Simulation summary

Calculations on the B1 VC(001) surface (t_film = 6.2 Å) with LDA yield a density of states N(E) averaged over approximately EF ± 0.2 eV of 0.575 states/eV per atom.
With GGA-PBE, we obtain for Pt substituting for Ni (site 1 of 3) in PdNi3Si4 (space group Pm) (16.7% Pt) a length of lattice vector a of 5.364 Å, a b lattice parameter of 3.400 Å, a unit-cell edge length c of 5.864 Å, a mean dopant-site bond length (CN = 10) of 2.623 Å and an atomic volume change ΔΩ/Ω0 of 3.182 %.
Calculations on ordered MoSe0.5Te1.5 (space group Pmm2) with LDA yield a calculated largest gap near EF of 0.604 eV and a calculated HOMO-LUMO gap of 0.604 eV.
With HSE, we obtain for the cubic Li2S(110) surface (t_film = 8.1 Å) an E_vac − E_CBM of 1.6 eV.
With PET-OMAD-S (machine-learned potential), we obtain for a sheet of ordered W0.5Mo0.5TeSe a formation energy from the elements of -0.4 eV per atom.
With rVV10, we obtain for SnScGeSbS5 (space group P3m1) a D_calc of 4.115 g/cm3, a mean nearest-neighbour distance of 2.700 Å, a length of lattice vector a of 3.915 Å, a unit-cell edge length c of 15.76 Å and a S–neighbour distance averaged over the 3 closest atoms of 2.708 Å.
Calculations on a (110) slab of TiTaSi4 (titanium tantalum silicide) (space group F222) (t_film = 6.2 Å) with GGA-PBEsol yield a WF of 4.3 eV.
Calculations on an Er substitutional on Hf (Er_Hf) in ordered Ti0.5Hf0.5O2 (space group F-43m) (1 in every 4 substituted) with GGA-PBEsol yield a net magnetic moment of the simulation cell (spin only) of 4 Bohr magnetons and a maximum atom-resolved spin moment of 3.058 Bohr magnetons.